Simulation summary

At the DFT-r2SCAN level, ordered Sn0.5Si0.5O2 (space group F-43m) (at 5 GPa) (remark: doubtful) shows a hole conductivity effective mass (directional harmonic mean) of 2.607 m0.

According to r2SCAN+D3(BJ), MgSnO2 (space group P4mm) (at 2 GPa) has a hole conductivity effective mass (directional harmonic mean) of 1.023 m0.

At the DFT-PBE level, AlSc2Y3N6 (space group P3m1) (+2.4% uniaxial strain along [11-20], other dimensions held) (remark: doubtful: the gap is so narrow that the bands may be inverted) shows a hole conductivity effective mass (directional harmonic mean) of 0.396 m0.

At the DFT-r2SCAN level, a free-standing 2D crystal of SnYSbS4 shows a hole conductivity effective mass (directional harmonic mean) of 0.367 m0.

According to DFT-PBEsol, a sheet of Na2H6SnO6 (remark: doubtful) has a hole conductivity effective mass (directional harmonic mean) of 2.601 m0.

According to GLLB-SC, SnSi5C6 (space group P3m1) has a hole conductivity effective mass (directional harmonic mean) of 0.676 m0.

At the r2SCAN+D3(BJ) level, AlIn2ScO6 (space group Cm) (remark: doubtful) shows a hole conductivity effective mass (directional harmonic mean) of 3.178 m0.

According to DFT-PBE, ordered NaCl0.5I0.5 (space group Amm2) (remark: doubtful) has a hole conductivity effective mass (directional harmonic mean) of 0.843 m0.